Q: What does r2SCAN give for SrAg2P2 (space group I4/mmm)?
A: The V_zz(Sr) is 0.17 ×10²¹ V/m², the Sr quadrupolar asymmetry parameter η_Q is 0.00, the magnitude of C_Q(Sr) is 1.22 MHz, the position of the highest-frequency peak in the strontium NQR spectrum is 0.204 MHz, the V_zz(Ag) is -1.69 ×10²¹ V/m² and the Ag quadrupolar asymmetry parameter η_Q is 0.00.

Q: What does r2SCAN give for Sc3Ni2Zn9 (space group Immm)?
A: The V_zz(Ni) is 1.66 ×10²¹ V/m², the Ni quadrupolar asymmetry parameter η_Q is 0.11, the magnitude of C_Q(Ni) is 6.49 MHz and the position of the highest-frequency peak in the nickel NQR spectrum is 3.25 MHz.

Task: estimate the r2SCAN result for orthorhombic Tl₂PtS₂ (thallium platinum sulfide) (space group Pbam).
Answer: V_zz(Tl) -14.5 ×10²¹ V/m², Tl quadrupolar asymmetry parameter η_Q 0.06, V_zz(S) -8.88 ×10²¹ V/m², S quadrupolar asymmetry parameter η_Q 0.43, magnitude of C_Q(S) 14.9 MHz and position of the highest-frequency peak in the sulfur NQR spectrum 7.68 MHz

Q: What does r²SCAN+rVV10 give for PdTe2Se (space group P-1)?
A: The V_zz(Se) is -50.7 ×10²¹ V/m² and the Se quadrupolar asymmetry parameter η_Q is 0.55.